Simulation summary

At the PBE+D4 level, a neutral gallium-on-nitrogen antisite (next to 3 Al and 1 Ga) in GaAlN<sub>2</sub> [#156] (supercell of 36 atoms) shows a calculated widest gap near the Fermi level of 1.177 eV and a calculated gap between filled and empty levels of 0.363 eV.